Q: What does r2SCAN+D3(BJ) give for a neutral vacancy on the titanium sublattice in trigonal TiSnS2Se2 (P-3m1) (54-atom cell, from the pure elements)?
A: The formation enthalpy is 7.64 eV.

Q: What does MACE-MPA-0 (machine-learned potential) give for a neutral Pt vacancy in MoPtNi4 (F-43m) (24-atom cell, from the pure elements)?
A: The formation enthalpy is 2.91 eV.

Q: What does PET-OMat-S (machine-learned potential) give for a neutral vacancy on the selenium sublattice (site 1 of 3) in monoclinic MgZn5S3Se3 (Cm) (36-atom cell, from the pure elements)?
A: The formation enthalpy is 3.44 eV.

Q: What does r2SCAN+D3(BJ)-ATM give for a neutral vacancy on the aluminum sublattice (site 3 of 3) in tetragonal InAl5 (P4/mmm) (54-atom cell, In-rich)?
A: The formation enthalpy is 0.39 eV.

Task: estimate the PET-OMat-S (machine-learned potential) result for a neutral vacancy on the scandium sublattice in cubic ScZrNi2 (Fm-3m) (32-atom cell, from the pure elements).
Answer: formation enthalpy 2.13 eV

Q: What does GGA-PBEsol give for neutral antisite yttrium on the indium sublattice (site 2 of 3) in monoclinic YSc4In3N8 (Pm) (32-atom cell, from the pure elements)?
A: The formation enthalpy is -4.05 eV.

Q: What does HSE give for a neutral Cd interstitial in Cd4Zn2S3Te3 (P3m1) (36-atom cell, from the pure elements) (remark: doubtful: it includes the strain energy of another functional's geometry)?
A: The formation enthalpy is 2.28 eV.

Q: What does r²SCAN give for a neutral vacancy on the iridium sublattice in monoclinic IrGe4 (C2/c) (30-atom cell, Ir-rich) (remark: doubtful: the cells may differ in a second way, such as a distortion that only some of them made, so their differences needn't come from the stated change)?
A: The formation enthalpy is 2.18 eV.